{"compound": "Sr2P (11-20) surface", "space_group": "R-3m", "system": "t_film = 6.7 Å", "method": "HISS", "density of electronic states g(E) within roughly 0.2 eV on either side of the Fermi level [states/eV per atom]": 0.529}
{"compound": "iron trigallide", "space_group": "P4_2/mnm", "system": "Os substitutional on Fe, on 1 of 8 sublattice sites", "method": "HSE06", "theoretical widest gap in the density of states around EF [eV]": 0.899, "theoretical gap between the highest occupied and lowest unoccupied levels [eV]": 0.899}
{"compound": "Y2PdAs2 (11-20) surface", "space_group": "P6_3mc", "system": "t_film = 4.2 Å", "method": "SevenNet-0 (machine-learned potential)", "E_surf [J/m^2]": 1.11}
{"compound": "germanium disulphide (010) surface", "space_group": "Fdd2", "system": "t_film = 9.4 Å", "method": "MACE-MPA-0 (machine-learned potential)", "E_surf [J/m^2]": 0.27}
{"compound": "TaNb2Si2", "space_group": "P4/mbm", "system": "neutral Si vacancy, 30-site supercell, all Δμ = 0 relative to the elemental phases", "method": "TM", "remark": "doubtful: it includes the strain energy of another functional's geometry", "formation energy [eV]": 2.55}
{"compound": "NiTi martensite (001) surface", "system": "t_film = 9.3 Å", "method": "HSE12s", "theoretical band gap Eg [eV]": 0.00, "expt.": "bulk NiTi (martensite, P21/m): band gap = 0 eV (metallic, no gap)"}
{"compound": "Pd8Au3", "space_group": "C2/m", "system": "(100) surface, 8.5 Å film", "method": "LDA", "remark": "doubtful: it includes the strain energy of another functional's geometry", "E_surf [J/m^2]": 2.24}
{"compound": "Y5Ir4Ni (110) surface", "space_group": "P4/mmm", "system": "t_film = 7.1 Å", "method": "GAM", "E_vac − EF [eV]": 3.59}
{"compound": "Ta3Nb4Co6 (10-11) surface", "space_group": "R-3m", "system": "t_film = 8.4 Å", "method": "PBEsol", "density of electronic states g(E) within roughly 0.2 eV on either side of the Fermi level [states/eV per atom]": 1.313}
{"compound": "Ga3N2P", "space_group": "C2", "system": "(100) surface, 5.1 Å film", "method": "HSE06", "ionization energy [eV]": 6.18}
{"compound": "Bi3S4", "space_group": "R-3m", "system": "sheet, 1 layer", "method": "HSE06+D3(BJ)", "remark": "doubtful: it includes the strain energy of another functional's geometry", "E_f [eV atom⁻¹]": -0.30}
{"compound": "CaAuZn3", "space_group": "I4mm", "method": "r2SCAN+SOC", "density of electronic states g(E) within roughly 0.2 eV on either side of the Fermi level [states/eV per atom]": 0.438}